DFT results

* hexagonal tungsten carbide (space group P6̄m2), free-standing 1.77 nm thick (10-10) film, asymmetric slab of 14 atomic layers, C-terminated top surface, T = 300 K, transport along [12̄10]: PBEsol on rescaled r2SCAN geometries (remark: not checked against measurements; functionals differ widely on its moments) conductance per unit width in the ballistic limit 13.6 G₀/nm, conductance per unit cross-section in the ballistic limit 0.599 ×10¹⁵ S/m², Sharvin conductance per unit area relative to the bulk value 1.97, conductivity relative to bulk at the same constant relaxation time 1.96
* gaseous MoCp(OMe)2, name: (cyclopentadienyl)dimethoxomolybdenum: binary-encounter-Bethe (BEB) theory on Hartree-Fock orbitals with an ωB97M-V threshold (remark: not checked against measurements; its ionization threshold is unsure; Hartree-Fock's electronic state may differ from DFT's) maximum total electron-impact ionization cross section 24.2 Å², electron energy E_max at peak ionization cross section 78 eV
* monoclinic (P21/c) ZrO2 with Ga on 6.25% of the cation sites and compensating vacancies on 1.56% of the O sites, clamped to the polar phase's (001) plane at +3% biaxial strain, in its own lowest orientation, one quasi-random Zr30Ga2O63 cell: PBEsol (remark: not checked against measurements) ⟨ε^S⟩, static relative permittivity 20.6, static out-of-plane κ at fixed strain, long and twofold axes in the film plane 22.5, one third of the trace of the optical dielectric tensor 5.20, smallest principal component of the clamped static dielectric tensor 17.7, intermediate principal component of the static permittivity tensor (clamped) 21.2, largest principal static dielectric constant at fixed strain 22.8
* diamond (carbon), point defect Oᵢ, electrically neutral: HSE06 (remark: from a small supercell, whose images affect the defect strongly) radial distance R of the 2 nearest C atoms from O 1.26 Å, spring constant along the O–C axis for each of the 2 nearest C atoms 61.9 eV/Å², oxygen–carbon separation for the 3rd to 4th closest neighbouring carbon atoms 1.86 Å, O–C bond-stretching force constant k (3rd–4th closest C atoms) 14.2 eV/Å²
* hydroxylated (1̄11)-oriented monoclinic HfO₂ surface with 2.3 × 10¹⁴ terminal and 2.3 × 10¹⁴ bridging OH per cm², band of the skeletal bend at C bonded to two C and N (mixed with the skeletal bend at CH bonded to two C; skeletal bend at Hf bonded to N and six O; the 3rd highest in wavenumber of 4 such; one mode per cell) at the reacting site after the step OH* + aniline → NHPh* + H2O, 1.3 nm² supercell: r2SCAN+rVV10 (remark: not checked against measurements; the product may have lower forms) absolute IR intensity A per cell (E-field perpendicular to the surface) 0.4 km/mol
* 8-formula-unit anatase TiO₂ cell containing 2 Ga_Ti and 2 Cl_O, most stable of the configurations tested, unstressed, P21 space group, axes in the ideal anatase setting with a ≤ b: LDA (remark: the same calculation in PBEsol on the r2SCAN+rVV10 structure missed its lab check; the anatase cell is probably only metastable) optical dielectric constant ε_opt (E ∥ a) 5.81, clamped-ion permittivity along the b axis 5.81, high-frequency dielectric constant along c 5.17
* added Co atom in a-Si₂N₂O, q = +2, average of the lowest-energy sites of the cells: r²SCAN (remark: a learned potential made the glass; the guest binds to a flaw of the glass in some cells) QTAIM charge of Co 1.26 e, spin moment of the whole cell (N↑ − N↓) 3 μ_B
* a-InZnO (In:Zn = 1:5), Zn atom (with a share of the trapped electrons; neighbours O at 1.93, 2.01 and 2.13 Å; nearest metal Zn at 2.66 Å; 1.6 Å from the defect) at an O vacancy (charge 0; the missing O was bonded to 1 In and 3 Zn; nearest metals Zn at 1.6 Å, Zn at 1.7 Å, In at 2.2 Å, Zn at 2.6 Å and Zn at 3.1 Å): r²SCAN (remark: a learned potential made the glass) defect-induced increase in the s-electron population of the atom's sphere 0.06
* added P atom in a-W₂N, relaxed from the largest voids, site-averaged: RPBE on r2SCAN geometries (remark: the same calculation in r2SCAN missed its lab check; a learned potential made the glass; some hops end in hardly any well; the glass settled further at some sites; single hops understate the barrier to diffusion) lowest single-hop migration barrier 1.67 eV, E_sol(TS) of the lowest-barrier hop, ref. bulk P 1.07 eV
* *CH₂CHCHC + *O → *CHCHCHC + *OH on Ru(101̄1): optB88-vdW//rev-vdW-DF2 (remark: not checked against measurements) ΔEr (each adsorbed species calculated separately) 0.21 eV
* solution-phase equilibrium [Ru(C₂HO₄)(H₂O)₅]²⁺ ⇌ [Ru(C₂O₄)(H₂O)₄]⁺ + H⁺ + H₂O (solvent: water), ligand, in any protonation state: oxalate: ωB97M-V/SMD//B3LYP-D4 with no outer waters and a literature proton hydration energy (remark: this method missed its lab check; the method's mean absolute error on like measurements is 4.1 log units) pK_a at 25 °C -10.6, standard free energy of reaction (ΔG°_r, 25 °C) -60.5 kJ mol⁻¹
* bare wurtzite ZnO(10-10), reaction Zn* + Hacac(g) → Zn(acac)* + H* (on O) at a top Zn atom (originally bonded to 3 O), 1.34 nm² cell: HSE06-D3(BJ)//r2SCAN+rVV10 (remark: not checked against measurements) ΔE of ligand uptake -2.34 eV
* amorphous 10:1:1 indium-gallium-zinc oxide, O atom (bonded to 3 In and 1 Ga; to 2 In and 1 Ga without the defect; 3.50 Å from the defect) at an O vacancy holding two H (charge 0; as two H on metals; the missing O was bonded to 2 In, 1 Ga and 1 Zn; nearest metals Ga at 2.2 Å, Zn at 2.2 Å, In at 2.2 Å, In at 2.3 Å and In at 3.6 Å): HSE06 on r2SCAN geometries (remark: such values missed their lab check; a learned potential made the glass) ¹⁷O quadrupole coupling constant (C_Q) 3.45 MHz
* 4H-silicon carbide, O(C)-V(Si), 4H polytype, charge +1, spin 3/2, on the hexagonal site of C and the quasi-cubic site of Si, about Cs symmetry, nucleus: Si with 4 C at 1.85 to 1.89 Å, 1.85 Å from the atom with the most spin, mean of 4 alike: DD-PBE0 on HSE06 geometries (remark: a state with opposed spins is lower; not HSE06's ground state) N↑ − N↓ in the atom's Voronoi cell 0.014 electrons
* substitutional Co impurity at a lattice site 2.2 Å beneath the (110) surface of Ta: r2SCAN+rVV10 on rescaled rev-vdW-DF2 geometries (remark: the same calculation in rev-vdW-DF2 missed its lab check on pure metals; its moment differs between functionals, so its structure may too) substitutional formation energy referenced to ferromagnetic solid Co and to solid Ta 0.30 eV
* O vacancy with 2 Al in place of Hf and Zr beside it near the interface of orthorhombic Hf0.5Zr0.5O2(100) on amorphous SiO2, in orthorhombic Hf₀.₅Zr₀.₅O₂, 0.3 Å from interface 1: HISS (remark: one site in one model; shallow levels aren't counted) favored charge state at EF = EV of orthorhombic Hf₀.₅Zr₀.₅O₂ 2 e, q_stable at EF = E_CBM of orthorhombic Hf₀.₅Zr₀.₅O₂ -2 e
* polar o-phase (Pca21) ZrO₂ (001) film with 2 layers of metal ions and vacuum on both sides, bulk polarization along c, both surfaces with 2 H₂O adsorbed apiece per 27 Å² cell, surface polarity assigned as cleaved: r2SCAN+rVV10 (remark: not checked against measurements; the film left that phase as it relaxed, and what it became depends on the search) half the slab's total excess 2D stress along the 5.06 Å lattice vector (tensile positive) -1.46 N/m, excess stress per surface transverse to the 5.06 Å cell edge (positive values tensile) -1.70 N/m, magnitude of the shear component of the excess stress per face along the 5.06 Å axis 0.01 N/m
* gas-phase reaction SiH3N(CH3)2 → SiHN(CH3)2 + H2: r2SCAN-D4//PBE0-D3(BJ) (remark: not checked against measurements) molar enthalpy of reaction at 298 K 155.9 kJ mol⁻¹
* bare Ru(0001) versus methylated amorphous SiO₂ (SiOCH model) with 2.8 Si-CH₃ per nm² and 1.4 OH per nm², initial uptake of bis(ethylcyclopentadienyl)ruthenium after the inhibitor aniline (100 Pa; a layer with a one-molecule gap in each cell wherever it stays), p_precursor = 10 Pa: transition-state theory on optB88-vdW//r2SCAN+rVV10 (no better than guessing on published processes) (remark: r2SCAN+rVV10 missed its lab check on sticking probabilities; first steps on ideal surfaces, not a film's selectivity; one patch of a glass that a learned potential made; the limits are for a further step that takes 1 s or no time; the slab may have a lower form; this approach missed its lab check on selectivity; uptake on Ru(0001) may be too high; uptake on SiOCH is rough) lower estimate of log10 of the relative uptake rate, Ru(0001) vs. SiOCH, at T = 150 °C 14.4, upper limit of log10 of the uptake rate on Ru(0001) over that on SiOCH at 150 °C 18.1
* Al2O3 on In-terminated InAs(001), In atom (bonded to 4 As at 2.63 to 2.64 Å; 6.7 Å into the InAs from the interface) in a stack: HSE06 ΔSCF (remark: atoms' shifts narrowly missed their lab check; one small model of the interface) core-level shift (CLS) of In 3d from its mean binding energy at interior sites of the InAs 0.00 eV
* combined attack of HF(aq) and H₃O⁺(aq) that cleaves the Si–N bond in silicon nitride modeled as the cluster Si(OH)F₂-NHSiH₃, 3 additional explicit water molecules, 1 M preassociated etchant, associative pathway: ωB97M-V/SMD//B3LYP-D4 (remark: this method missed its lab check) G(reactant complex) − G(separated reactants) at 25 °C 28.1 kJ mol⁻¹, first transition-state Gibbs energy referenced to infinitely separated reactants (silicon–fluorine bond formation and 2 hydrogen transfers, 25 °C) 47.1 kJ mol⁻¹, ΔG for forming the first intermediate, an adduct, from the separate reactants at 25 °C 19.9 kJ mol⁻¹, ΔG of the second intermediate vs. separated reactants (adduct, 25 °C) -22.9 kJ mol⁻¹, product-complex free energy at 25 °C, referenced to the free reactants -52.8 kJ mol⁻¹
* ZrO₂ with the monoclinic P21/c structure, Y acceptors on 6.25% of the cation sublattice, O-site vacancies (1.56%) providing charge compensation, epitaxially strained to the (001) plane of the polar phase at -3% biaxial strain, in its own lowest-energy orientation, single Zr₃₀Y₂O₆₃ SQS: r2SCAN+rVV10 average Bader charge of Y 2.23 e, average Bader charge of Zr 2.67 e, average Bader charge of O -1.34 e
* fluorinated (010)-oriented beta-phase Ga₂O₃, fluorine areal density 11.6×10¹⁴ cm⁻², ligand transfer F* + Ga(CH3)3 → CH3* + GaF(CH3)2, which hands CH3 to a top Ga atom (originally bonded to 3 F and 2 O), surface unit cell of 1.37 nm²: RPBE//r2SCAN+rVV10 (remark: r2SCAN+rVV10 missed its lab check on barriers; no saddle was found; the barrier from the intact adsorbed state is unknown; the product has a lower form; the surface is metastable, as it has a lower form) overall activation barrier including product desorption (maximum energy increase from any state to a subsequent one) 1.61 eV
* near-interface oxygen vacancy at the Al₂O₃/In₀.₅Ga₀.₅As(001) interface with cation termination, 3.3 Å into the amorphous Al2O3 from interface 2, the lower cation-terminated (001) face of In0.5Ga0.5As against Al2O3, at a site bonded to 3 Al: HSE06 (remark: one site in one model; one charge is only metastable; a nearby site is lower; a lower state of another sort isn't counted; a lower structure may be missing; this method missed its lab check; includes rebonding) ΔQ (+2/0) 12.8 amu^½ Å